Simulation summary

compound & system & functional & E$_{vac}$ − E$_F$ [eV] & expt. \\
\hline
gamma titanium aluminide & (110) surface, 4.0 Å thick film & r2SCAN meta-GGA & 4.01 & - \\
rock-salt europium(II) oxide & (110) surface, 8.8 Å thick film & r2SCAN meta-GGA & 2.48 & EuO (Fm-3m): work function 1.8 eV \\